Computed values

PBEsol on HSE06 geometries predicts that Ba on Hf's site next to W on Hf's site in monoclinic HfO2 (P21/c) (charge -1, spin 1/2, about C1 symmetry, nucleus: O with 1 W at 1.92 Å and 2 Hf at 2.09 to 2.19 Å, 1.92 Å from the atom with the most spin) has a ¹⁷O hyperfine coupling (A_xx + A_yy + A_zz)/3 of -1.55 MHz, a uniaxial hyperfine constant b of the oxygen-17 nucleus (A∥ = a + 2b) of -9.23 MHz, a ¹⁷O nuclear quadrupole coupling e²Qq/h of -1.80 MHz and a N↑ − N↓ in the atom's Voronoi cell of 0.069 electrons.
r2SCAN on HSE06 geometries gives Fe on Hf's site in HfSiO4 (I41/amd) (charge -2, spin 2, about D2d symmetry, nucleus: O with 1 Si at 1.60 Å and 1 Hf at 2.03 Å, 2.39 Å from the atom with the most spin, mean of 4 alike) (remark: in a test radical the isotropic part was over 25% off the all-electron value) a ¹⁷O hyperfine coupling (A_xx + A_yy + A_zz)/3 of -6.41 MHz and a uniaxial hyperfine constant b of the oxygen-17 nucleus (A∥ = a + 2b) of -1.69 MHz.
DD-PBE0 on HSE06 geometries gives the Li–Al complex (Li_Zn–Al_Zn) in InGaZnO4 (P2/m) (Ga and Zn ordered in rows, charge +1, spin 1/2, about C1 symmetry, nucleus: O with 2 Ga at 1.85 to 2.12 Å and 2 Zn at 2.06 to 2.08 Å, 2.6 Å from the atom with the most spin) a ¹⁷O hyperfine coupling (A_xx + A_yy + A_zz)/3 of -9.44 MHz, a uniaxial hyperfine constant b of the oxygen-17 nucleus (A∥ = a + 2b) of -13.5 MHz, a ¹⁷O nuclear quadrupole coupling e²Qq/h of -3.20 MHz and a N↑ − N↓ in the atom's Voronoi cell of 0.074 electrons.
HSE gives a Zn-for-Mg substitution (Zn_Mg) in rock-salt MgO (charge +1, spin 1/2, about D2h symmetry, nucleus: O with 1 Zn at 2.07 Å and 5 Mg at 2.11 to 2.16 Å, 2.9 Å from the atom with the most spin, mean of 2 alike) a ¹⁷O hyperfine coupling (A_xx + A_yy + A_zz)/3 of -13.7 MHz, a uniaxial hyperfine constant b of the oxygen-17 nucleus (A∥ = a + 2b) of -21.8 MHz, a ¹⁷O nuclear quadrupole coupling e²Qq/h of -4.15 MHz, a nuclear quadrupole coupling asymmetry η of 0.02, a N↑ − N↓ in the atom's Voronoi cell of 0.131 electrons and a spin-up minus spin-down s occupation in the atom's PAW sphere of 0.003 electrons.
r2SCAN on HSE06 geometries gives the Ga–F complex (Ga_Sn–F_O) in rutile SnO2 (charge +1, spin 1/2, about Cs symmetry, nucleus: O with 1 Ga at 2.18 Å and 2 Sn at 2.20 to 2.21 Å, with the most spin) (remark: in a test radical the isotropic part was over 25% off the all-electron value) a ¹⁷O hyperfine coupling (A_xx + A_yy + A_zz)/3 of -88.9 MHz and a uniaxial hyperfine constant b of the oxygen-17 nucleus (A∥ = a + 2b) of -110 MHz.
PBEsol on HSE06 geometries predicts that Ca on Ga's site next to Hf on Ga's site in β-Ga2O3 (C2/m) (charge +1, spin 1/2, on the Ga site with 6 O at a mean 2.00 Å and the Ga site with 6 O at a mean 2.00 Å, about C1 symmetry, nucleus: O with 2 Ga at 1.91 to 2.07 Å and 1 Ca at 2.29 Å, with the most spin) has a ¹⁷O hyperfine coupling (A_xx + A_yy + A_zz)/3 of -24.6 MHz, a uniaxial hyperfine constant b of the oxygen-17 nucleus (A∥ = a + 2b) of -76.2 MHz, a ¹⁷O nuclear quadrupole coupling e²Qq/h of -7.03 MHz and a N↑ − N↓ in the atom's Voronoi cell of 0.521 electrons.
PBEsol on HSE06 geometries predicts that the Si–Cl complex (Si_Al–Cl_O) in α-Al2O3 (charge +1, spin 1/2, about C1 symmetry, nucleus: O with 1 Si at 1.73 Å and 3 Al at 1.87 to 2.18 Å, 1.73 Å from the atom with the most spin) (remark: this charge is never the stable one) has a ¹⁷O hyperfine coupling (A_xx + A_yy + A_zz)/3 of -77.7 MHz, a uniaxial hyperfine constant b of the oxygen-17 nucleus (A∥ = a + 2b) of -6.98 MHz, a ¹⁷O nuclear quadrupole coupling e²Qq/h of -3.12 MHz and a N↑ − N↓ in the atom's Voronoi cell of 0.048 electrons.
PBEsol on HSE06 geometries predicts that the Si–Ca complex (Si_Y–Ca_Y) in cubic Y2O3 (Ia-3) (charge -1, spin 1/2, on the Y site with 6 O at a mean 2.28 Å and the Y site with 6 O at a mean 2.28 Å, about C1 symmetry, nucleus: O with 4 Y at 2.22 to 2.37 Å, 2.37 Å from the atom with the most spin) (remark: this charge is never the stable one) has a ¹⁷O hyperfine coupling (A_xx + A_yy + A_zz)/3 of -15.7 MHz, a uniaxial hyperfine constant b of the oxygen-17 nucleus (A∥ = a + 2b) of -2.49 MHz, a ¹⁷O nuclear quadrupole coupling e²Qq/h of -0.87 MHz and a N↑ − N↓ in the atom's Voronoi cell of 0.053 electrons.
PBEsol on HSE06 geometries predicts that the Ti–F complex (Ti_Hf–F_O) in ordered Hf0.5Zr0.5O2 (Pc) (polar orthorhombic phase, Hf and Zr in alternate (001) planes, charge 0, spin 1/2, on the O site with 2 Hf and 1 Zr at a mean 2.11 Å, about C1 symmetry, nucleus: O with 1 Ti at 2.10 Å, 2 Zr at 2.12 to 2.25 Å and 1 Hf at 2.21 Å, 2.1 Å from the atom with the most spin) has a ¹⁷O hyperfine coupling (A_xx + A_yy + A_zz)/3 of 3.33 MHz, a uniaxial hyperfine constant b of the oxygen-17 nucleus (A∥ = a + 2b) of -2.27 MHz, a ¹⁷O nuclear quadrupole coupling e²Qq/h of -0.75 MHz and a N↑ − N↓ in the atom's Voronoi cell of 0.019 electrons.
HSE predicts that an Os-for-Si substitution (Os_Si) in α-quartz SiO2 (P3_221) (charge -1, spin 3/2, about C2 symmetry, nucleus: O with 1 Si at 1.60 Å and 1 Os at 1.93 Å, 1.93 Å from the atom with the most spin, mean of 2 alike) has a ¹⁷O hyperfine coupling (A_xx + A_yy + A_zz)/3 of -1.51 MHz, a uniaxial hyperfine constant b of the oxygen-17 nucleus (A∥ = a + 2b) of 4.71 MHz, a ¹⁷O nuclear quadrupole coupling e²Qq/h of -3.90 MHz, a nuclear quadrupole coupling asymmetry η of 0.71, a N↑ − N↓ in the atom's Voronoi cell of 0.176 electrons and a spin-up minus spin-down s occupation in the atom's PAW sphere of 0.001 electrons.
r2SCAN on HSE06 geometries predicts that N on O's site next to N on O's site in ZrSiO4 (I41/amd) (charge -1, spin 1/2, about C1 symmetry, nucleus: O with 1 Si at 1.62 Å and 2 Zr at 2.21 to 2.24 Å, 2.87 Å from the atom with the most spin) (remark: this charge is never the stable one; in a test radical the isotropic part was over 25% off the all-electron value) has a ¹⁷O hyperfine coupling (A_xx + A_yy + A_zz)/3 of -8.42 MHz and a uniaxial hyperfine constant b of the oxygen-17 nucleus (A∥ = a + 2b) of -2.96 MHz.
HSE gives Cl on O's site next to Nb on Zr's site in monoclinic ZrO2 (P21/c) (charge 0, spin 1, on the O site with 3 Zr at a mean 2.09 Å, about C1 symmetry, nucleus: O with 1 Nb at 2.11 Å and 3 Zr at 2.14 to 2.26 Å, 2.11 Å from the atom with the most spin) a ¹⁷O hyperfine coupling (A_xx + A_yy + A_zz)/3 of -0.09 MHz, a uniaxial hyperfine constant b of the oxygen-17 nucleus (A∥ = a + 2b) of -2.77 MHz, a ¹⁷O nuclear quadrupole coupling e²Qq/h of -0.83 MHz, a nuclear quadrupole coupling asymmetry η of 0.38, a N↑ − N↓ in the atom's Voronoi cell of 0.080 electrons and a p-orbital spin population in the atom's PAW sphere of 0.024 electrons.
r2SCAN on HSE06 geometries predicts that the Y–Si complex (Y_La–Si_La) in hexagonal La2O3 (charge 0, spin 1/2, about Cs symmetry, nucleus: O with 1 Y at 2.19 Å and 3 La at 2.35 to 2.43 Å, 2.19 Å from the atom with the most spin, mean of 2 alike) (remark: this charge is never the stable one; in a test radical the isotropic part was over 25% off the all-electron value) has a ¹⁷O hyperfine coupling (A_xx + A_yy + A_zz)/3 of -6.61 MHz and a uniaxial hyperfine constant b of the oxygen-17 nucleus (A∥ = a + 2b) of -4.84 MHz.
r2SCAN on HSE06 geometries predicts that a Cu-for-Ge substitution (Cu_Ge) in rutile GeO2 (P4_2/mnm) (charge +1, spin 2, about C2v symmetry, nucleus: O with 3 Ge at 1.86 to 1.93 Å, 4.45 Å from the atom with the most spin, mean of 4 alike) (remark: not a gapped ground state in this method; in a test radical the isotropic part was over 25% off the all-electron value) has a ¹⁷O hyperfine coupling (A_xx + A_yy + A_zz)/3 of -1.53 MHz and a uniaxial hyperfine constant b of the oxygen-17 nucleus (A∥ = a + 2b) of -2.00 MHz.
DD-PBE0 on HSE06 geometries predicts that the N–N complex (N_O–N_O) in Si2N2O (Cmc2_1) (charge -1, spin 1/2, about Cs symmetry, nucleus: O with 2 Si at 1.62 Å, 5.19 Å from the atom with the most spin, mean of 2 alike) (remark: this charge is never the stable one) has a ¹⁷O hyperfine coupling (A_xx + A_yy + A_zz)/3 of -2.24 MHz, a uniaxial hyperfine constant b of the oxygen-17 nucleus (A∥ = a + 2b) of -0.36 MHz, a ¹⁷O nuclear quadrupole coupling e²Qq/h of -5.35 MHz and a N↑ − N↓ in the atom's Voronoi cell of 0.002 electrons.
r2SCAN on HSE06 geometries gives N on O's site next to Zn on In's site in bixbyite In2O3 (Ia-3) (charge +2, spin 1, on the In site with 6 O at a mean 2.19 Å, about C1 symmetry, nucleus: O with 1 N at 1.26 Å, 1.26 Å from the atom with the most spin) (remark: in a test radical the isotropic part was over 25% off the all-electron value) a ¹⁷O hyperfine coupling (A_xx + A_yy + A_zz)/3 of -40.1 MHz and a uniaxial hyperfine constant b of the oxygen-17 nucleus (A∥ = a + 2b) of 25.8 MHz.
HSE predicts that the Cu–Al complex (Cu_Zn–Al_Zn) in wurtzite ZnO (charge +1, spin 1/2, about Cs symmetry, nucleus: O with 4 Zn at 1.97 to 1.98 Å, 4.98 Å from the atom with the most spin) has a ¹⁷O hyperfine coupling (A_xx + A_yy + A_zz)/3 of -1.16 MHz, a uniaxial hyperfine constant b of the oxygen-17 nucleus (A∥ = a + 2b) of -0.57 MHz, a ¹⁷O nuclear quadrupole coupling e²Qq/h of -0.31 MHz, a nuclear quadrupole coupling asymmetry η of 0.05, a N↑ − N↓ in the atom's Voronoi cell of 0.003 electrons and a p-orbital spin population in the atom's PAW sphere of 0.002 electrons.
PBEsol on HSE06 geometries predicts that a Cr-for-Ti substitution (Cr_Ti) in antiferrodistortive SrTiO3 (charge +1, spin 1/2, about C1 symmetry, nucleus: O with 1 Cr at 1.78 Å, 1 Ti at 2.13 Å and 3 Sr at 2.70 to 2.80 Å, 1.78 Å from the atom with the most spin, mean of 2 alike) (remark: some of the distortion may be the host's own) has a ¹⁷O hyperfine coupling (A_xx + A_yy + A_zz)/3 of -0.42 MHz, a uniaxial hyperfine constant b of the oxygen-17 nucleus (A∥ = a + 2b) of -13.3 MHz, a ¹⁷O nuclear quadrupole coupling e²Qq/h of -3.14 MHz and a N↑ − N↓ in the atom's Voronoi cell of 0.068 electrons.